BaBiAsB2O7 (R3) | MS-PBEl (remark: doubtful: the cell and its end members may not have kept one structure) | BaAs2B2O7–BaBi2B2O7 mixing energy (R32 endmembers as reference): -0.797 meV per atom